Within DFT-PBEsol, hexagonal Y2ScAlO6 [No. 187] (at 3 GPa) is found to have a computed E_gap of 3.12 eV.
Within SevenNet-l3i5+D3(BJ) (machine-learned potential), cubic zinc(II) oxide [No. 216] is found to have a compression modulus of 142 GPa. In the lab, ZnO (P63mc) shows a bulk modulus of 141.4 GPa.